Calculated properties

With DFT-HSE06, we obtain for the point defect Ru_Hf in ferroelectric orthorhombic HfO2 a nearest-neighbour Ru–O distance, charge state -4 of 2.01 angstrom and an off-centre displacement of the Ru atom at charge -4 of 1.01 angstrom.

With DFT-r2SCAN, we obtain for the point defect Ru_i in B-Nb2O5 (C2/c, no. 15) (remark: this charge state isn't settled) a nearest-neighbour Ru–O distance, charge state +1 of 2.04 angstrom.

With DD-RSH-CAM, we obtain for the point defect Ru_Sn in rutile O2Sn (P4_2/mnm, no. 136) a nearest-neighbour Ru–O distance, charge state -1 of 2.05 angstrom and an off-centre displacement of the Ru atom at charge -1 of 0.00 angstrom.

With DFT-HSE06, we obtain for the point defect Ru_Ti in O6Pb2TiZr (R3m, no. 160) a nearest-neighbour Ru–O distance, charge state -4 of 1.88 angstrom and an off-centre displacement of the Ru atom at charge -4 of 1.00 angstrom.

Calculations on the point defect Ru_Y in trigonal FOY with DFT-HSE06 yield a nearest-neighbour Ru–O distance, charge state +3 of 1.74 angstrom, an off-centre displacement of the Ru atom at charge +3 of 0.27 angstrom, a nearest-neighbour Ru–O distance, charge state +2 of 1.76 angstrom, an off-centre displacement of the Ru atom at charge +2 of 0.28 angstrom, a nearest-neighbour Ru–O distance, charge state +1 of 1.88 angstrom and an off-centre displacement of the Ru atom at charge +1 of 0.26 angstrom.

Calculations on the point defect Ru_Ge in alpha-quartz GeO2 (P3_121, no. 152) with DD-RSH-CAM yield a nearest-neighbour Ru–O distance, charge state -3 of 1.91 angstrom and an off-centre displacement of the Ru atom at charge -3 of 0.60 angstrom.

Calculations on Ru on Nb's site in ferroelectric LiNbO3 (R3c) with DFT-r2SCAN yield a nearest-neighbour Ru–O distance, charge state +3 of 1.76 angstrom, an off-centre displacement of the Ru atom at charge +3 of 0.10 angstrom, a nearest-neighbour Ru–O distance, charge state +1 of 1.82 angstrom, an off-centre displacement of the Ru atom at charge +1 of 0.07 angstrom, a nearest-neighbour Ru–O distance, charge state 0 of 1.88 angstrom and an off-centre displacement of the Ru atom at charge 0 of 0.08 angstrom.

With DD-RSH-CAM, we obtain for the point defect Ru_Y in YAG (Al5O12Y3) (Ia-3d, no. 230) a nearest-neighbour Ru–O distance, charge state 0 of 2.09 angstrom, an off-centre displacement of the Ru atom at charge 0 of 0.08 angstrom, a nearest-neighbour Ru–O distance, charge state -1 of 2.34 angstrom, an off-centre displacement of the Ru atom at charge -1 of 0.01 angstrom, a nearest-neighbour Ru–O distance, charge state -2 of 2.09 angstrom and an off-centre displacement of the Ru atom at charge -2 of 0.97 angstrom.

Calculations on interstitial Ru in anatase TiO2 (I41/amd) with DD-RSH-CAM (remark: the guest may have taken a host atom's site) yield a nearest-neighbour Ru–O distance, charge state +5 of 1.84 angstrom and a nearest-neighbour Ru–O distance, charge state +4 of 1.91 angstrom.

Calculations on the point defect Ru_i in sinoite (N2OSi2) with DFT-r2SCAN yield a nearest-neighbour Ru–O distance, charge state +2 of 2.17 angstrom, a nearest-neighbour Ru–N distance, charge state +1 of 2.21 angstrom, a nearest-neighbour Ru–O distance, charge state 0 of 2.13 angstrom, a nearest-neighbour Ru–N distance, charge state -1 of 2.16 angstrom, a nearest-neighbour Ru–N distance, charge state -2 of 2.15 angstrom and a nearest-neighbour Ru–N distance, charge state -3 of 2.16 angstrom.

With DFT-r2SCAN, we obtain for the point defect Ru_i in alpha-Al2O3 (R-3c, no. 167) (remark: this charge state isn't settled) a nearest-neighbour Ru–O distance, charge state +4 of 1.96 angstrom, a nearest-neighbour Ru–O distance, charge state +3 of 1.98 angstrom, a nearest-neighbour Ru–O distance, charge state +2 of 2.05 angstrom, a nearest-neighbour Ru–O distance, charge state +1 of 2.09 angstrom, a nearest-neighbour Ru–O distance, charge state 0 of 2.19 angstrom and a nearest-neighbour Ru–O distance, charge state -2 of 2.04 angstrom.